Simulation summary

When Na4IrS4 (C2/m, #12) is calculated with optB88-vdW (remark: not the ground state; doubtful: it includes the strain energy of another functional's geometry), the heat of formation is -0.8 eV/atom.